Formula & Symmetry & System & Functional & Remark & Result \\
\hline
Ti2CN & R-3m & O substituting for N, 25% O & vdW-DF2 & - & density of states N(E) averaged over approximately EF ± 0.4 eV 0.358 states/eV per atom \\
InAl5PAs5 & Cm & neutral As vacancy (site 5 of 5), 36-atom cell, from the pure elements & PBEsol & - & ΔEf 3.28 eV \\
monoclinic W2MoSiGe5 & C2, #5 & - & PBEsol & - & mixing enthalpy with respect to C222 W2MoSi6 and C222 W2MoGe6 16.66 meV/atom \\
ThCr2Si2-type BaPd2As2 & - & (100)-oriented surface, 8.9 Å slab & PBE & doubtful: it includes the strain energy of another functional's geometry & E_surf 0.59 J m-2 \\
orthorhombic Ti3MoN2 & Imm2, #44 & - & LDA & doubtful: it includes the strain energy of another functional's geometry & ΔHf -1.39 eV per atom \\
BiSbSTe2 & - & Sn substituting for Bi (SnBi) in a sheet, 1/4 substitution & PBE & doubtful: the moment doesn't fit the electron count, so bands are partly filled on this k-mesh & total spin magnetic moment of the cell 0.504 Bohr magnetons; maximum site-projected spin moment 0.082 Bohr magnetons \\
VPtNi & Imm2 & - & PW91 & - & density of states N(E) averaged over approximately EF ± 0.2 eV 0.847 states/eV per atom; average Fermi velocity 3.458 10⁵ m/s \\
Cu3Au-type Ni3Pt & - & (111)-oriented surface, 4.2 Å slab & PBE & - & density of states N(E) averaged over approximately EF ± 0.2 eV 1.819 states/eV per atom; spin polarization near EF -78.19 %; maximum site-projected spin moment 0.763 Bohr magnetons \\
YInGa2O6 & R3 & neutral Y-on-In antisite, 40-atom cell & PBE & - & average outward breathing displacement of the defect's nearest neighbours 0.042 angstrom; largest displacement of a host atom 0.073 angstrom \\
orthorhombic ordered Hf0.5ZrTi0.5N & Amm2, #38 & (010)-oriented surface, 15.2 Å slab & PBEsol & - & density of states N(E) averaged over approximately EF ± 0.2 eV 0.750 states/eV per atom \\
ZrSnTe4 & - & neutral Te vacancy (VTe) (next to 2 Sn and 1 Zr) in a sheet, 36-atom simulation cell, with respect to the elemental phases & PBEsol & doubtful: it includes the strain energy of another functional's geometry & ΔEf 0.47 eV \\
La4Hf2ZrO12 & R-3 & - & PBEsol & - & mean atomic volume 13.5 Å3/atom \\